DFT results

Calculations on WS2 with 20% MoS2, doped with 10^20.55 cm⁻³ Ta, grown at 1100 °C with anion share 0.7 with r2SCAN yield a log10 p (cm^-3) of 20.55 and a thermodynamic supersaturation of -0.210 eV.

With PBE, we obtain for Ce3Ta2Si3 in P6_3/mcm a D_calc of 8.85 g cm⁻³, a formation energy ΔEcp relative to the most competing phases of 143 meV/atom, a cohesive energy (E_coh) of 5.82 eV atom⁻¹ and a N(EF) of 1.85 per eV per atom.

Calculations on LaMn2Si2 in I4/mmm with r2SCAN yield a D_calc of 5.48 g cm⁻³, a formation energy ΔEcp relative to the most competing phases of -80 meV/atom, a cohesive energy (E_coh) of 4.58 eV atom⁻¹ and a N(EF) of 0.58 per eV per atom.

Calculations on VNiPt7 in P312 with r2SCAN yield a maximum local moment m_max of 1.39 μ_B, a magnetic polarization J of 0.04 T and an absolute value of the spin polarization at EF of 48 %.